## bare Ir(111), C atom (in CH3Cl2Si; bonded to 3 H and Si) of reacted SiMeCl3 (split into CH3Cl2Si (on Ir) and Cl (on Ir)), coverage 0.98 per nm²
PBEsol ΔSCF on r2SCAN+rVV10 geometries results
remark: its lab check passed, but had no case like this; other products may be lower
core-level C 1s binding energy (from the Fermi level, calibrated to one measured line): 283.59 eV